First-principles data

Crystal & Symmetry & Functional & Reflectivity (450 nm) [%] & Reflectivity (550 nm) [%] & Reflectivity (633 nm) [%] & Reflectivity (650 nm) [%] \\
\hline
Ge3La2Pd & Pmm2, No. 25 & r²SCAN & 47 & 50 & 50 & 50 \\
Y3Cu2Si3 & Cmcm & r²SCAN & 40 & 46 & 48 & 48 \\